tetragonal LaNiGe₃ (100) in I4mm, 6.6 Å thick film by HISS -> density of states within about 0.2 eV of the Fermi energy 0.346 states/eV per atom
tetragonal VPd₂Cu in P4/mmm by PBEsol+SOC -> density of states within about 0.2 eV of the Fermi energy 0.898 states/eV per atom
cubic Ta₂NbRu (110) in Fm3̄m, 9.0 Å thick film by HISS+SOC -> density of states within about 0.2 eV of the Fermi energy 0.560 states/eV per atom
monoclinic Nb₂NiGe₂ in C2/m by HSE -> density of states within about 0.2 eV of the Fermi energy 0.180 states/eV per atom
orthorhombic SrMg₂In₆ (100) in Immm, 6.7 Å thick film by WC (remark: doubtful: the cells may differ in a second way, such as a distortion that only some of them made, so their differences needn't come from the stated change) -> density of states within about 0.2 eV of the Fermi energy 0.538 states/eV per atom
trigonal Fe₂CoNi₃ (101̄0) in P3̄m1, 6.4 Å thick film by r²SCAN -> density of states within about 0.2 eV of the Fermi energy 0.918 states/eV per atom, spin polarisation of the electronic states near the Fermi level -69.45 %, highest spin magnetic moment among all atomic sites 3.034 μB
hexagonal Y₂AsSb in P6₃/mmc by GGA-PBEsol -> density of states within about 0.2 eV of the Fermi energy 0.203 states/eV per atom, isotropic shear modulus μ (Hill approximation) 43.42 GPa, Hill-averaged Young's modulus 108.8 GPa, elastic stiffness constant C11 112.2 GPa, elastic stiffness constant C12 45.11 GPa, elastic stiffness constant C13 54.32 GPa
tetragonal FeRh₂Al₃ in P4/mmm by v2-sregTM -> density of states within about 0.2 eV of the Fermi energy 0.402 states/eV per atom
Hf3Se4 in C2/m by SCAN+rVV10 -> density of states within about 0.2 eV of the Fermi energy 0.453 states/eV per atom
tetragonal ScTiSi (001) in P4/nmm, 21.5 Å thick film by r²SCAN -> density of states within about 0.2 eV of the Fermi energy 0.751 states/eV per atom
monoclinic Fe₂Hf₃Si₄ in C2/m by HSEsol -> density of states within about 0.2 eV of the Fermi energy 0.250 states/eV per atom
monoclinic CoNiInSb (100) in P2₁, 4.9 Å thick film by HSE12s -> density of states within about 0.2 eV of the Fermi energy 0.381 states/eV per atom, spin polarisation of the electronic states near the Fermi level 35.14 %, highest spin magnetic moment among all atomic sites 2.121 μB
tetragonal YNi₂Zn₄ (001) in P4₂/mnm, 8.0 Å thick film by optPBE-vdW -> density of states within about 0.2 eV of the Fermi energy 0.547 states/eV per atom
hexagonal Ti₄AlC₂S (112̄0) in P6̄m2, 7.8 Å thick film by HISS -> density of states within about 0.2 eV of the Fermi energy 0.325 states/eV per atom
monoclinic PtTa₂S₄Se₂ in C2/m by r2SCAN+SOC -> density of states within about 0.2 eV of the Fermi energy 0.154 states/eV per atom
hexagonal Ti₂FeAl₃ (101̄0) in P6₃/mmc, 8.7 Å thick film by HSE -> density of states within about 0.2 eV of the Fermi energy 0.372 states/eV per atom, spin polarisation of the electronic states near the Fermi level -18.75 %, highest spin magnetic moment among all atomic sites 2.649 μB
tetragonal Hf₃Te₂ in I4/mmm, 2D slab, 2-layer slab by r2SCAN+rVV10 -> density of states within about 0.2 eV of the Fermi energy 0.392 states/eV per atom
hexagonal Mn₅Si in P6̄2m by GGA-PBEsol -> density of states within about 0.2 eV of the Fermi energy 0.905 states/eV per atom, isotropic shear modulus μ (Hill approximation) 89.85 GPa, Hill-averaged Young's modulus 244.6 GPa, elastic stiffness constant C11 438.0 GPa, elastic stiffness constant C12 286.9 GPa, elastic stiffness constant C13 168.6 GPa
triclinic antimony phosphide in P1̄, 2D slab, 4-layer slab by HSE06+D3(BJ) -> density of states within about 0.2 eV of the Fermi energy 0.122 states/eV per atom
hexagonal Y₃NiAl₃Ge₂ (101̄0) in P6̄2m, 6.0 Å thick film by HSE12s -> density of states within about 0.2 eV of the Fermi energy 0.306 states/eV per atom
hexagonal PtCu₃ (0001) in P6₃/mmc, 4.2 Å thick film by GGA-PBEsol (remark: doubtful) -> density of states within about 0.2 eV of the Fermi energy 0.465 states/eV per atom
rhombohedral Fe₂CoNi (112̄0) in R3m, 7.4 Å thick film by HISS (remark: doubtful: the cells may differ in a second way, such as a distortion that only some of them made, so their differences needn't come from the stated change) -> density of states within about 0.2 eV of the Fermi energy 0.168 states/eV per atom, spin polarisation of the electronic states near the Fermi level 44.06 %
La₂PdCuO₆, (112̄0) slab, approximately 8 Å thick, with Se on the outermost O sites by HSE (remark: doubtful: a missing or small moment may come from starting with too little spin, or none) -> density of states within about 0.2 eV of the Fermi energy 0.134 states/eV per atom
tetragonal MgLaY in I4mm by HSE -> density of states within about 0.2 eV of the Fermi energy 0.987 states/eV per atom, average electron speed at the Fermi level 2.342 10⁵ m/s